Calculated properties

r2SCAN+U gives a (100) slab of åkermanite-type Ba2CoGe2O7 (outermost layer half a plane of CoO, subsurface O) a surface energy per unit area of 1.1 J m-2.
hybrid DFT (HSE06) predicts that a defect pair of a Ge substitutional on La and a La-site vacancy (Ge_{La}–V_{La}) in hexagonal La2O3 (remark: the host may rearrange around Ge_La–v_La(0); Ge_La–v_La can rearrange into a lower defect; the host may rearrange around v_La(0)) has a pairing energy (positive = bound) for neutral defects of 3.35 eV.
DFT (r2SCAN) gives the (100) surface of orthorhombic LaScO3 (Pnma) (ending in 2 O over LaO) a surface energy per unit area of 1.2 J m-2.
r2SCAN with HSE06 band edges gives a Nd substitutional on Zn (Nd_{Zn}) in Zn4P6N12S (I-43m) (equilibrated with the crystal's decomposition phases) an E_form (EF at midgap) of 1.35 eV.
hybrid DFT (HSE06) predicts that a Ti substitutional on Si (Ti_{Si}) in beta-Si3N4 (remark: further charges may be stable) has a (0/1-) thermodynamic transition level above the valence band edge of 3.58 eV, a (0/1-) thermodynamic transition level below the conduction band edge of 2.18 eV, a (1-/2-) thermodynamic transition level above the valence band edge of 5.61 eV and a (1-/2-) thermodynamic transition level below the conduction band edge of 0.16 eV.
r2SCAN with HSE06 band edges gives a S-site vacancy (V_{S}) in stannite CuZn2InS4 (in the growth limit that most favours this defect) (remark: further charges may be stable) an E_form (EF at midgap) of 1.80 eV.
r2SCAN+rVV10 with HSE06 band edges predicts that a Se-site vacancy (V_{Se}) in Ag2BeSnSe4 (I-42m) (in the growth limit that most favours this defect) (remark: further charges may be stable) has an E_form (EF at midgap) of 0.97 eV.
DFT (r2SCAN) gives a dilute Cu impurity in fluorite-type PtSn2 (remark: it replaces Sn) an E_sol at the solubility limit of 0.12 eV and a ΔV of -16.9 Å³ per solute atom.
r2SCAN+rVV10 predicts that the (001) surface of Sc5SbTe5 (C2/m) (ending in half a plane of Te over ScTe) has a surface energy per unit area of 0.7 J m-2.
r2SCAN with HSE06 band edges predicts that an O substitutional on P (O_{P}) in IrP2 (P21/c) (reduced coordinates (0.34, 0.62, 0.13), position 4e) (remark: further charges may be stable) has a zero-phonon line (ZPL) for hole capture at q = 0 of 0.78 eV, a dFC (hole capture, initial charge state 0) of 0.13 eV, a mean phonon energy ħω for hole capture at q = 0 of 35 meV, a lower bound on the Huang–Rhys factor S for hole capture in charge state 0 of 3.7, a classical barrier for nonradiative hole capture in charge state 0 of 0.80 eV and an Eem (radiative h⁺ capture, initial charge 0) of 0.65 eV.
r2SCAN+rVV10 with HSE06 band edges predicts that a Se substitutional on As (Se_{As}) in Sr3Al2As4 (C2/c) (8f site at (0.16, 0.08, 0.57), most favorable growth conditions for the defect) has a charge-state +1 formation energy (EF at the VB maximum) of 0.02 eV and a charge-state 0 formation energy (EF at the VB maximum) of 1.76 eV.
DFT (r2SCAN) predicts that a defect pair of an In substitutional on Hf and a Sr substitutional on Hf (In_{Hf}–Sr_{Hf}) in baddeleyite-type HfO2 (remark: the host may rearrange around In_Hf–Sr_Hf(-1); the host may rearrange around Sr_Hf(0)) has a pairing energy (positive = bound) for In_{Hf}′ + Sr_{Hf}^{×} -> (In_{Hf}-Sr_{Hf})′ of 0.60 eV.